DFT results

PBEsol predicts that zinc-blende BeSe [F-43m] (-2% biaxial strain in the (111) plane) has a harmonic average of the effective mass of holes over crystal directions of 0.348 m_0, a ΔE vs. the undeformed cell of 8.536 meV atom⁻¹ and an average in-plane stress (tensile positive) of -4.090 GPa.

PET-OMAD-S (machine-learned potential) predicts that hexagonal ZrRuP (+1% (11-20) biaxial strain) has a ΔE vs. the undeformed cell of 3.224 meV atom⁻¹ and an average in-plane stress (tensile positive) of 3.466 GPa.